When a Ga atom (bonded to 6 O; 3.85 Å from the defect) at an O vacancy holding one H (charge +1; as H on metal; the missing O was bonded to 3 Ga; nearest metals Ga at 1.7 Å, Ga at 2.5 Å, Ga at 2.6 Å, Ga at 3.6 Å and Ga at 3.6 Å) in non-crystalline Ga₂O₃ is calculated with DFT-r2SCAN (remark: such values missed their lab check; a learned potential made the glass; includes a lasting rearrangement of the glass), the C_Q(⁷¹Ga) is -18.7 MHz and the EFG asymmetry parameter η is 0.79. We ran LAK on r²SCAN geometries on a Ga atom (bonded to 4 O at 1.85 to 1.93 Å) in amorphous InGaZnO₄ quenched at 3 K/ps (quenched structure 2, no defects) (remark: such values missed their lab check; a learned potential made the glass) and found that its C_Q(⁷¹Ga) is 33.5 MHz. When a Ga atom (bonded to 5 O at 1.85 to 2.08 Å) in amorphous In-Ga oxide (In:Ga = 1:5) (defect-free, quenched sample 2) is calculated with DFT-r2SCAN (remark: such values missed their lab check; a learned potential made the glass), the C_Q(⁷¹Ga) is -12.4 MHz and the EFG asymmetry parameter η is 0.51.